Q: What does SG4 give for TiCuSb (space group #139) (remark: doubtful: it includes the strain energy of another functional's geometry)?
A: The E<sub>f</sub> is -0.31 eV/atom.

Task: estimate the r2SCAN result for ZnCdSn2O6 (space group R3) (remark: doubtful: it includes the strain energy of another functional's geometry).
Answer: E<sub>f</sub> -1.67 eV/atom

Task: estimate the r²SCAN+D3(BJ) result for TiW<sub>3</sub>N<sub>4</sub> (space group #44).
Answer: E<sub>f</sub> -0.78 eV/atom

Task: estimate the HSE06 result for GeSi<sub>7</sub>C<sub>7</sub>Sn (space group #160).
Answer: E<sub>f</sub> 0.11 eV/atom

Task: estimate the HSE06 result for LaPtGe<sub>2</sub> (space group #63).
Answer: E<sub>f</sub> -1.07 eV/atom

Q: What does HSE06 give for Sc3AuO6 (space group P-1)?
A: The E<sub>f</sub> is -2.78 eV/atom.

Q: What does r²SCAN+D4 give for BeCd<sub>3</sub>S<sub>2</sub>Te<sub>2</sub> (space group #160) (remark: doubtful: it includes the strain energy of another functional's geometry)?
A: The E<sub>f</sub> is -0.66 eV/atom.

Task: estimate the PET-OMat-S (machine-learned potential) result for Ni<sub>3</sub>Cu<sub>4</sub> (space group #12).
Answer: E<sub>f</sub> 0.10 eV/atom